With r2SCAN+D3(BJ), we obtain for V2Pd3S8 in P-3m1, no. 164 a mean electron mass of 0.88 electron masses. With r2SCAN+D3(BJ), we obtain for a freestanding sheet of Sn3S4Se2 in C2/m, no. 12 (1 ML) (remark: doubtful) a mean electron mass of 0.35 electron masses. With r2SCAN+SOC, we obtain for Cu4C4N4TeSeS2 in Cm, no. 8 a mean electron mass of 0.53 electron masses. Calculations on Na2LaYTeS3 in Pm with r2SCAN yield a mean electron mass of 0.55 electron masses. With r2SCAN, we obtain for MgSrO2 in P3121, no. 152 a mean electron mass of 0.41 electron masses. Calculations on a sheet of Sr2ZnO2I2 in I4/mmm (2 layers) with HISS+SOC yield a mean electron mass of 0.40 electron masses. With r2SCAN, we obtain for Ca2GeO4 in Fddd, no. 70 a mean electron mass of 0.43 electron masses. With PBEsol, we obtain for chalcopyrite CdSiSb2 (remark: doubtful: the gap is so narrow that the bands may be inverted) a mean electron mass of 0.02 electron masses.